compound & symmetry & system & method & remark & energy of the lowest plasmon for the best-conducting or the mean polarisation [eV] \\
\hline
rhombohedral Sc$_{20}$Zr$_{7}$N$_{26}$ & R$\bar{3}$m, rhombohedral & - & r²SCAN, for the best-conducting or the mean polarisation & - & 2.00 \\
Ta2Zn3Al14Si & P4/mmm & - & r²SCAN, for the best-conducting or the mean polarisation & - & 16.88 \\
LiMg4Pd4GeSb3 & R3m & - & r²SCAN+rVV10, for the best-conducting or the mean polarisation & - & 2.11 \\
hexagonal MgCu$_{2}$ & P6$_{3}$/mmc, hexagonal & - & r²SCAN, for the best-conducting or the mean polarisation & - & 11.10 \\
monoclinic Cs$_{3}$Ge & C2, monoclinic & wavelength: 555, thickness: 200 & r²SCAN, for the best-conducting or the mean polarisation & above a zero of ε1 at 1.43 eV that is too damped to count & 3.73 \\
cubic AlZr$_{4}$S$_{8}$ & F$\bar{4}$3m, cubic & - & r²SCAN+rVV10, for the best-conducting or the mean polarisation & - & 1.31 \\
trigonal InSb$_{10}$Te & P3m1, trigonal & - & r²SCAN+rVV10, for the best-conducting or the mean polarisation & above a zero of ε1 at 0.26 eV that is too damped to count & 15.26 \\
LiY2NCl2 & P-3m1 & - & r²SCAN+D4, for the best-conducting or the mean polarisation & above a zero of ε1 at 0.76 eV that is too damped to count & 16.26 \\
cubic Li$_{5}$Mg$_{2}$Cu$_{4}$Ge$_{4}$ & F$\bar{4}$3m, cubic & - & r²SCAN+rVV10, for the best-conducting or the mean polarisation & - & 2.02 \\
DyThNi4 & Pmmm & - & r²SCAN, for the best-conducting or the mean polarisation & above a zero of ε1 at 1.06 eV that is too damped to count & 14.33 \\
WAl2 & P6422 & - & r²SCAN, for the best-conducting or the mean polarisation & above a zero of ε1 at 0.56 eV that is too damped to count & 19.50 \\
MgTi3N4 & Pm-3m & - & r²SCAN, for the best-conducting or the mean polarisation & - & 1.85 \\
hexagonal BaNbO$_{3}$ & P6$_{3}$/mmc, hexagonal & - & r²SCAN, for the best-conducting or the mean polarisation & above a zero of ε1 at 0.78 eV that is too damped to count & 1.92 \\
tetragonal Na$_{5}$Ca$_{3}$SbN & P4mm, tetragonal & wavelength: 800, thickness: 10 & r²SCAN, for the best-conducting or the mean polarisation & above a zero of ε1 at 2.12 eV that is too damped to count & 7.15 \\
tetragonal AgCuZnGaSe$_{4}$ & I$\bar{4}$, tetragonal & - & r²SCAN+rVV10, for the best-conducting or the mean polarisation & - & 1.50 \\
Sr7CaTa6V2O24 & R32 & wavelength: 555, thickness: 200 & r²SCAN, for the best-conducting or the mean polarisation & - & 0.71 \\
rhombohedral Ba$_{2}$Mg$_{17}$ & R$\bar{3}$m, rhombohedral & - & r²SCAN, for the best-conducting or the mean polarisation & - & 10.02 \\
cubic Y$_{2}$H$_{3}$F & Pn$\bar{3}$m, cubic & - & r²SCAN, for the best-conducting or the mean polarisation & - & 1.32 \\
GaHf3N2 & P63/mmc & - & r²SCAN+rVV10, for the best-conducting or the mean polarisation & above a zero of ε1 at 0.43 eV that is too damped to count & 15.90 \\
CaNbO3 & Pnma & wavelength: 633, thickness: 10 & r²SCAN, for the best-conducting or the mean polarisation & - & 2.09 \\
tetragonal Bi$_{2}$GaI$_{4}$ & P$\bar{4}$2$_{1}$m, tetragonal & - & r²SCAN, for the best-conducting or the mean polarisation & above a zero of ε1 at 0.66 eV that is too damped to count & 16.31 \\
Ba8Bi6O21 & P-1 & - & r²SCAN, for the best-conducting or the mean polarisation & - & 0.61 \\
tetragonal Sc$_{15}$Ti$_{16}$N$_{32}$ & P$\bar{4}$m2, tetragonal & wavelength: 633, thickness: 10 & r²SCAN, for the best-conducting or the mean polarisation & - & 1.82 \\
orthorhombic Li$_{4}$La$_{3}$Pt$_{4}$ & Immm, orthorhombic & - & r²SCAN, for the best-conducting or the mean polarisation & above a zero of ε1 at 2.46 eV that is too damped to count & 9.73 \\